Computed values

Task: estimate the vdW-DF2 result for a neutral S vacancy defect in a sheet of gallium(II) sulfide (GaS) (supercell size: 36 atoms, chemical potential limit: Ga-rich) (remark: doubtful: it includes the strain energy of another functional's geometry).
Answer: E_f 1.01 eV

Q: What does LDA give for the (100) surface of Sn2ZnO3 (C2/m) (4.4 Å film) (remark: doubtful: it includes the strain energy of another functional's geometry)?
A: The specific surface energy is 0.74 J/m^2.

Q: What does r2SCAN give for the Si₂CGe (100) surface (Pmn2₁) (thickness t = 10.0 Å) (remark: doubtful: it includes the strain energy of another functional's geometry)?
A: The specific surface energy is 0.59 J/m^2.

Task: estimate the MACE-MPA-0 (machine-learned potential) result for a neutral Al vacancy defect in AlScB₂N₄ (Pm) (32-atom cell, chemical potentials of the pure elements).
Answer: E_f 3.07 eV

Task: estimate the r2SCAN result for Ru₂SrBaO₆ (Amm2).
Answer: density of electronic states g(E) within roughly 0.4 eV on either side of the Fermi level 0.294 states/eV per atom, spin polarization near the Fermi level -57.51 % and largest local magnetic moment (spin contribution) 1.097 μ_B

Q: What does MACE-MPA-0 (machine-learned potential) give for the antifluorite magnesium germanide (111) surface (thickness t = 3.7 Å)?
A: The specific surface energy is 0.67 J/m^2.

Q: What does r²SCAN+D3(BJ)-ATM give for the t-hafnium oxide (100) surface (thickness t = 14.4 Å)?
A: The specific surface energy is 1.48 J/m^2.

Q: What does PBE0@PBE give for wurtzite AlAs (P63mc)?
A: The calculated lowest direct band-gap energy E_dir is 3.142 eV.
When AlAs (zincblende, F-43m) is measured, the smallest direct gap is 3.0 eV.

Q: What does PET-MAD-S 1.6 (machine-learned potential) give for ZnSnTe2 (P4/mmm)?
A: The compression modulus is 47 GPa.

Q: What does PBE give for the (001) surface of InBi (P4/nmm) (9.8 Å film)?
A: The WF is 4.35 eV.

Q: What does HSE06 give for the H₂Cd₂O₂BrCl (112̄0) surface (P3m1) (thickness t = 9.2 Å)?
A: The calculated energy gap is 3.99 eV.

Task: estimate the PET-OMAD-S (machine-learned potential) result for the MgBC (112̄0) surface (P6̄m2) (thickness t = 4.3 Å).
Answer: specific surface energy 1.72 J/m^2